Calculated properties

We ran SG4 on Ba2Y2Te3SeH2 [Fmmm, orthorhombic] and found that its effective mass of electrons is 0.37 m_0.

When BaSrSI2 [P1, triclinic] is calculated with vdW-DF-cx, the calculated band gap is 2.99 eV.

We ran DFT-HSE06 on a nitrogen substitutional on carbon (next to 3 Nb and 1 Si) in TaNb2SiC4 [P3m1, trigonal] (1-in-16 replacement) and found that its average DOS within approximately ±0.4 eV of the Fermi level is 0.322 states/eV per atom.

When the (010) surface of Sr2Ag2Ge [C2/c] (11.9 Å film) is calculated with DFT-HSE06, the workfunction is 2.95 eV.

When SrHg2InSb [C2/m, monoclinic] is calculated with PET-OMAD-S (machine-learned potential), the mean atomic volume is 27.2 Å^3/atom.

We ran HISS+SOC on the (100) surface of tetragonal zircon BiVO4 [I41/amd] (11.0 Å film) and found that its electron affinity is 4.65 eV.

We ran DFT-r2SCAN on a gallium substitutional on aluminum (next to 3 Ag and 9 Al) in AgCuAl2 [P3m1, trigonal] (1-in-18 replacement) and found that its energy of substitution is 0.17 eV.

We ran DFT-HSE06 on BaSrIn2Al2Te8 [P422, tetragonal] and found that its mean atomic volume is 36.7 Å^3/atom.

When In substituting for Sn in AuCu5Sn6 [R-3] (1 in 12) is calculated with r²SCAN+SOC, the average DOS within approximately ±0.4 eV of the Fermi level is 0.310 states/eV per atom.

When Pb4MgSe4S [I4, tetragonal] is calculated with DFT-HSE06 (remark: doubtful: it includes the strain energy of another functional's geometry), the Pb4MgS5–Pb4MgSe5 mixing energy (I4 endmembers as reference) is -3.848 meV/atom.

We ran DFT-PBEsol on Nb substituting for Ta (next to 2 Ir and 6 W) in Ta4W3Ir [Pmmm] (1 in 16) and found that its energy of substitution is 0.16 eV.

When Ir5ZnAl4 [P4/mmm, tetragonal] is calculated with DFT-PBEsol, the average DOS within approximately ±0.4 eV of the Fermi level is 0.162 states/eV per atom.